* reaction of RuClF4 with HCl to form RuCl2F3 and HF in the gas phase: r2SCAN-D4//ωB97X-D3(BJ) (remark: the same calculation in ωB97M-V missed its lab check on transition metals' reaction enthalpies) ΔHr(T = 298 K) -26.2 kJ mol⁻¹
* F⁻ attack on a TaO(OH)2-OTaO(OH)2 cluster representing Ta2O5 with Ta–O bond rupture in aqueous medium, with 6 extra explicit water molecules and 1 M etchant, route where the new group first attaches to the metal: ωB97M-V/C-PCM//B3LYP-D4 (remark: this method missed its lab check; includes the metal's uptake of water; the metal may hold too few waters; forms with a further bridge, which can be much lower, were left out) ΔG of the reactant complex vs. separated reactants (25 °C) -158.5 kJ mol⁻¹, ΔG‡(TS1) vs. separated reactants (Ta–F formation, 25 °C) -138.7 kJ mol⁻¹, free energy of intermediate 1 (bond not yet cleaved, new ligand other than water bound to the metal) at 25 °C with respect to the separated reactants -196.5 kJ mol⁻¹, relative free energy of the second transition structure (H transfer) at 25 °C, with the sum of the isolated reactants set to zero -150.4 kJ mol⁻¹, second-intermediate free energy referenced to the free reactants (bond not yet broken, entering group other than water bonded to the metal, 25 °C) -174.0 kJ mol⁻¹, ΔG‡ for Ta-O bond cleavage via TS3 measured from the separated reactants at 25 °C -129.2 kJ mol⁻¹
* interstitial O near the interface of SiO2 on 4H-SiC(11-20), 3.5 Å into the amorphous SiO2 from interface 1, bonded to 1 O + 1 Si at charge +1, bonded to 2 Si at charge -2: HSE06 (remark: one site in one model; the defect moves or rebonds away from this site) total spin magnetic moment (q = -1) 1 μ_B, shortest bond distance from the O atom, to a neighbouring Si, charge state -1 1.575 Å, IAO charge of the O atom, charge state -1 -0.94 e, largest local magnetic moment by Hirshfeld analysis, on O, charge state -1 0.83 μ_B
* non-crystalline In-Zn oxide of metal composition In:Zn = 5:1, In atom (bonded to 5 O; 3.85 Å from the defect) at an O vacancy with one H 2.8 Å away (charge -1; as H on metal; the missing O was bonded to 3 In; the metals nearest to the vacant site are In at 1.5 Å, In at 1.9 Å, In at 2.3 Å, In at 2.8 Å and In at 3.4 Å): r2SCAN (remark: not checked against measurements; a learned potential made the glass; metals trap two of the electrons, and in HSE06 such forms are almost never as stable as charge +1; without the cell's charged background, about 0.2 eV higher per unit of positive charge; with the core hole its sign may differ) initial-state contribution to the In 1s binding energy shift from the average over In atoms in the defect-free film 0.26 eV, In 1s BE shift (initial state only, same atom, defective minus pristine) 0.15 eV
* wurtzite aluminium nitride (space group P63mc, #186), sodium-on-aluminum substitution (Na_Al), charge 0, spin 1, about Cs symmetry, nucleus: N with 3 Al at 1.88 to 1.91 Å and 1 Na at 2.21 Å, with the most spin, mean of 2 alike: r2SCAN on HSE06 geometries ¹⁴N nuclear quadrupole coupling constant 4.81 MHz, site spin magnetisation (Voronoi-cell integration) 0.699 electrons
* non-crystalline Ga-Zn oxide of metal composition Ga:Zn = 2:1, Ga atom (with a share of the trapped electrons; neighbours O at 1.85, 1.88 and 1.90 Å; nearest metal Zn at 2.49 Å; 4.39 Å from the defect) at interstitial H (charge -1; as a hydroxyl; nearest metals Ga at 2.3 Å, Zn at 2.4 Å, Ga at 2.5 Å, Ga at 2.5 Å and Zn at 2.7 Å): HSE06 on r2SCAN geometries (remark: such values missed their lab check; a learned potential made the glass; metals trap two of the electrons; includes a lasting rearrangement of the glass) ⁷¹Ga NMR quadrupolar coupling parameter C_Q -12.9 MHz, EFG tensor asymmetry 0.75
* Sc–N bond cleavage in ScCl2(H2O)-NHSc(OH)2(H2O) (a cluster model of ScN) by HF2⁻ in aqueous solution, with 3 extra explicit water molecules and 1 M etchant, route where the new group first attaches to the metal: ωB97M-V/SMD//B3LYP-D4 (remark: this method missed its lab check; the change with temperature is unreliable; rough, as its top isn't a saddle; the metal has fewer neighbors than in many solids, so may react far more easily than its film; the metal may hold too few waters; ωB97M-V's barriers on metals are below measured ones; forms with a further bridge, which can be much lower, were left out) largest free energy barrier at 80 °C measured from the reactants or any preceding minimum 61.2 kJ mol⁻¹, log10 of the reaction rate per bond in 1/s from the Eyring equation at 80 °C with 1 M etchant 3.8
* wurtzite GaN (space group P63mc), In on Ga's site next to interstitial Ga, charge +1, atom: N with 3 Ga at 1.92 to 1.94 Å and 1 In at 2.11 Å, 2.1 Å from the defect: HSE06 ΔSCF on r2SCAN geometries (remark: such values missed their lab check) N 1s XPS chemical shift relative to the defect-free host 0.23 eV
* glassy Ga2O3, O atom (bonded to 3 Ga; 3.83 Å from the defect) at interstitial H (charge +1; as a hydroxyl; nearest metals Ga at 2.4 Å, Ga at 2.7 Å, Ga at 3.1 Å, Ga at 3.3 Å and Ga at 3.3 Å): r2SCAN (remark: not checked against measurements; a learned potential made the glass; without the cell's charged background, about 0.2 eV higher per unit of positive charge; with the core hole its sign may differ) initial-state contribution to the O 1s binding energy shift from the average over O atoms in the defect-free film -0.77 eV, O 1s BE shift (initial state only, same atom, defective minus pristine) -0.04 eV
* reaction H2* → 2 H* on Si-terminated IrSi(011) (axes b < a < c) precovered with 15.3 Si per nm², 1.57 nm² surface supercell: harmonic transition-state theory on RPBE//rev-vdW-DF2 (remark: the layer is metastable) base-10 logarithm of the reactive sticking coefficient at 300 °C -7.7
* CHNH adsorbed on Al/Ru-terminated RuAl(110): optB88-vdW//rev-vdW-DF2 (remark: the same calculation in rev-vdW-DF2 missed its lab check) ΔE_form with CH4, NH3 and H2 gases as the energy reference 0.62 eV
* m-HfO2(010) between Mo(110) electrodes, added O atom (bonded to 2 Hf at 2.10 to 2.29 Å and 3 Mo at 2.19 to 2.27 Å; 1.5 Å outside the electrode's outer plane) at interstitial O (1.5 Å outside the electrode's outer plane) in a stack: PBEsol ΔSCF on r2SCAN geometries (remark: atoms' shifts narrowly missed their lab check; one small model of the interface; the oxide's binding energies are probably too high) O 1s BE (vs. EF, calibrated to one measured line) 531.59 eV
* quartz-type germanium oxide, vacancy-hydrogen pair (V_Ge–H_i), charge -3, C1 symmetry, local vibrational mode: the 2nd highest of 3, a bend or wag of H across its bond to O: r2SCAN harmonic frequency ω 1298 cm^-1, ω_harm (72-site cell, 1 k-point) 1292 cm^-1, harmonic vibrational frequency with ¹⁸O substituted for ¹⁶O at an O site 1.05 Å from the defect H atom 1296 cm^-1
* amorphous InGaZnO_x (In/Ga/Zn molar ratio 1/4/1), Ga atom (with a share of the trapped electrons; neighbours O at 1.93, 1.95 and 2.14 Å; H at 1.80 Å; nearest metal Ga at 2.47 Å; 1.28 Å from the defect) at an O vacancy holding one H (charge -1; as H on metal; the missing O was bonded to 2 Ga and 1 Zn; nearest metals Ga at 1.3 Å, Ga at 1.7 Å, Zn at 2.1 Å, Ga at 3.0 Å and Ga at 3.5 Å): LAK ΔSCF on r2SCAN geometries (remark: not checked against measurements; a learned potential made the glass; metals trap two of the electrons, and in HSE06 such forms are almost never as stable as charge +1; without the cell's charged background, about 0.2 eV higher per unit of positive charge) ΔBE(Ga 2p) relative to the Ga mean in the defect-free film -0.51 eV
* gold at the Σ13 (320)[001] symmetric tilt boundary of face-centered cubic Cu, area per solute atom of 0.69 nm²: PBEsol (remark: the same calculation in r2SCAN missed its lab check) energy change on moving the solute from a substitutional site in bulk Cu to the most stable segregation site -0.63 eV
* heavily doped InGaZnO4 (R3m) in which 1.4×10²¹ rhenium atoms per cm³ replace 11.1% of the indium atoms, Ga/Zn layer-ordered crystal, periodic neutral dopants, pristine r2SCAN cell, no SOC: TASK on r2SCAN geometries (remark: not checked against measurements) Fermi level position with respect to the conduction band edge (EF − Ec) 1.193 eV
* zircon-type ZrSiO4, phosphorus-hydrogen pair (P_Si–H_i), q = 0, point group Cs: RPBE at r2SCAN's lattice P–H bond length at the defect 1.400 Å
* non-crystalline Ga-Zn oxide of metal composition Ga:Zn = 1:1, Zn atom (bonded to 4 O; 4.00 Å from the defect) at an O vacancy (charge 0; the missing O was bonded to 2 Ga and 1 Zn; nearest metals Ga at 1.4 Å, Zn at 1.9 Å, Ga at 2.0 Å, Ga at 3.3 Å and Ga at 3.4 Å): HSE06 on r2SCAN geometries (remark: such values missed their lab check; a learned potential made the glass) zinc-67 quadrupolar coupling C_Q -14.2 MHz
* amorphous SiO2 of ordinary density, built by bond switching, one NO molecule, at one cell's lowest site, centred 3.2 Å from the nearest atom of the undisturbed glass, closest contact O to O 3.16 Å: r2SCAN+rVV10 (remark: not checked against measurements; the glass is a bond-switching model; the search can miss sites where the gas takes an electron or reacts) E(host + dissolved gas) − E(host) − E(free gas) -0.32 eV, zero-point energy correction to the solution energy 0.02 eV
* substitutional bismuth on an nickel site in a-Ni60Nb40, mean value over the sites sampled: PBEsol on r2SCAN geometries (remark: not checked against measurements; a learned potential made the glass; only 1 site gave a value; sites were chosen for an easy hop of the host's atom) impurity–vacancy binding energy with a neighboring V_Ni (positive values mean attraction) 0.49 eV, activation barrier for a jump into an adjacent vacant Ni site 0.17 eV
* MgO (space group Fm-3m), vacancy of Mg, net spin 1 μB at charge -1 and 0 μB at charge -2: DD-r2SCAN E(−/2−) - E_VBM 2.18 eV, E_CBM - E(−/2−) 6.45 eV
* O vacancy near the interface of SiO2 on Si-strained Si0.5Ge0.5(001), 5.7 Å into the amorphous SiO2 from interface 1, total charge +1, reaction: Si-H-Si → Si-Si + H on a nearby anion: HISS (remark: one path at one site in one model; the products have a lower arrangement; not checked against measurements) energy of the transition state relative to the final state 1.59 eV, reaction energy 1.17 eV
* solid C8H20O2Si (SMILES CC(C)(C)[Si](O)(O)C(C)(C)C), molecular crystal, SG C2/c, 8 f.u./primitive cell: r2SCAN+rVV10//rev-vdW-DF2 (remark: the same calculation in rev-vdW-DF2 missed its lab check on differences between like compounds) sublimation energy excluding zero-point and thermal contributions 118.9 kJ mol⁻¹, sublimation enthalpy at 298 K, estimated as the static lattice energy magnitude minus 2RT 114.0 kJ mol⁻¹
* Ca+Sn co-substituted GaN in the zinc blende structure (cation site fractions: Ca 8.33%, Sn 8.33%), cell and ions relaxed to zero stress, single Ga40Ca4Sn4N48 SQS cell: HSE06 on r2SCAN+rVV10 geometries (remark: this method missed its lab check) calculated bandgap energy (counting any defect levels) 2.17 eV